Calculated properties

C4H3Cl2NS (P21/c), at 3 GPa
functional: MS2
hole effective mass mh* harmonically averaged over directions: 1.970 m_e